{"formula": "Gd3Ga5O12", "sg": "Ia-3d", "lab value": "Poisson's ratio 0.28 (garnet, single crystal, average from measured elastic constants, Brillouin scattering), longitudinal speed of sound 6.4 km/s (garnet, single crystal, 293 K, Hill average of single-crystal constants, adiabatic, ultrasonic pulse), transverse speed of sound 3.528 km/s (garnet, single crystal, 293 K, Hill average of single-crystal constants, adiabatic, ultrasonic pulse), Debye temperature 515 K (garnet, from elastic constants)", "xc": "PBEsol", "Poisson's ratio (Hill)": 0.292, "longitudinal acoustic velocity (polycrystalline average) [km s⁻¹]": 6.200, "transverse sound velocity v_t of the polycrystalline aggregate [km s⁻¹]": 3.361, "Debye temperature from elastic wave velocities [K]": 490.9}
{"formula": "Na2LiGaF6", "sg": "No. 225", "xc": "PBEsol", "Poisson's ratio (Hill)": 0.265, "longitudinal acoustic velocity (polycrystalline average) [km s⁻¹]": 5.418, "transverse sound velocity v_t of the polycrystalline aggregate [km s⁻¹]": 3.066, "Debye temperature from elastic wave velocities [K]": 451.3}